First-principles data

cubic diamond (carbon), interstitial Co (Co$_{\mathrm{i}}$), charge -1, no free-carrier scattering; r²SCAN + T-matrix and Boltzmann transport (remark: this method missed its lab check on dopants that give free carriers); concentration of defects at which the phonon thermal conductivity at room temperature falls by 10%: 9.4e+17 per cm³; concentration of defects at which the phonon thermal conductivity at room temperature falls by 50%: 1.2e+19 per cm³
orthorhombic disilicon dinitride oxide [Cmc2$_{1}$], Ti replacing Si (TiSi), charge -1, spin 1/2, about C1 symmetry, nucleus: Si with 1 O at 1.64 Å and 3 N at 1.67 to 1.75 Å, 2.99 Å from the atom with the most spin; DD-PBE0 on HSE06 geometries; ∫(ρ↑ − ρ↓) dV over the atom's Voronoi cell: 0.005 electrons
hexagonal MgAu$_{2}$Ga [P6$_{3}$/mmc]; PBEsol + Boltzmann transport (remark: the same calculation in r2SCAN missed its lab check); ρ$_{ph}$ along the a axis at 295 K: 6.39 micro-ohm cm; electron-phonon resistivity at 295 K along [001]: 18.8 micro-ohm cm; ρ$_{ph}$,avg at 295 K (average over directions): 8.19 micro-ohm cm
wurtzite-structure Zn$_{0.67}$Mg$_{0.33}$O with 12.5% cation-site occupancy by yttrium and 6.25% charge-compensating metal-site vacancies, stress-free, one quasi-random Zn23Mg16Y6O48 cell; PBEsol (remark: not checked against measurements); static k value perpendicular to the c-axis at fixed strain: 8.68; ε$_{33}$^S (static): 12.26
hexagonal WC [P-6m2]; RPBE; cell length a: 2.9339 angstrom; unit cell dimension c: 2.8571 angstrom; vs lab value: a = 2.9, c = 2.831 Å (hexagonal, MoC type)
neutral O atom interacting with a neutral Co atom in vacuum, lowest electronic state found, relative to the separate atoms; scalar-relativistic LDA (remark: not checked against measurements); interatomic potential at 0.9 Å: 33.35 eV; interatomic potential at 1 Å: 16.35 eV; interatomic potential at 1.1 Å: 5.862 eV; interatomic potential at 1.2 Å: -0.392 eV; interatomic potential at 1.3 Å: -3.881 eV; interatomic potential at 1.4 Å: -5.617 eV
hydroxylated α-Al2O3(0001), with 15.3 bridging OH per nm², band of the O-H stretch of weakly hydrogen-bonded OH bonded to two Al (2 modes per cell) at the reacting site after the step O-H* + O-MoF5* → (O)2MoF4* + HF (earlier: MoF6 binds at O-H and loses F as HF), 1.4 nm² cell; r²SCAN+rVV10 (remark: the product may have lower forms); average bond length for the stretching mode: 0.962 angstrom; Cartesian force constant of the bonded pair projected onto the bond axis: 49.2 eV/Å²; d$_{HB}$(H···F): 2.24 angstrom
Si_Ru at the Σ3 (112)[1$\bar{1}$0] STGB in CsCl-type RuAl, most stable site, one solute atom per 0.87 nm²; r2SCAN (remark: the host has moments that may be an artifact); solute-to-nearest-Ru distance for the Si solute: 2.43 angstrom; solute-to-nearest-Al distance for the Si solute: 2.62 angstrom; Q$_{Bader}$(Si solute): -0.59 e; volume of the Voronoi polyhedron around the Si solute: 14.1 Å^3
Ni3Si [Pm-3m], interstitial Si, having pushed one Ni off its site; RPBE + defect scattering theory (remark: not checked against measurements; less reliable, as a host atom has left its site); dρ_0/dc (c → 0): 121 μΩ cm per at.%
N_O in amorphous In-Ga-Zn-O (In:Ga:Zn = 4:2:3), at an O site originally bonded to Ga at 1.80 Å, Zn at 1.89 Å, In at 2.14 Å, Fermi level at the conduction band minimum, against ½N2 and ½O2; HSE06 (relaxed in HSE06) (remark: a learned potential made the glass; not checked against measurements, and a related check on crystals missed; one site in one model); formation energy of the defect in the +1 charge state: 5.64 eV; formation energy of the defect in the 0 charge state: 4.85 eV; formation energy of the defect in the -1 charge state: 3.80 eV
orthorhombic titanium disilicide [Fddd], Pd diffusing interstitially, axes a < b < c; optB86b-vdW on r²SCAN geometries (remark: not checked against measurements); activation energy for migration in three dimensions: 0.91 eV; highest saddle-point energy along the Pd diffusion path relative to bulk Pd: 2.90 eV
organosilicate glass (SiCOH) with two methyl groups to three Si (modelled as Si27C18O45H54), reaction Si-O + HBr → Si-Br + H-O of one molecule with one Si-O bond, at one 1.63 Å bond picked for a low transition state, with the attacked Si bonded to 3 O and 1 C, and the leaving O to 2 Si at an angle of 140° to the bond; rev-vdW-DF2 on r²SCAN+rVV10 geometries (remark: the same calculation in r2SCAN+rVV10 missed its lab check on reaction energies; the glass is a bond-switching model); reaction energy relative to the gas-phase molecule and the pristine glass (negative = exothermic): -0.15 eV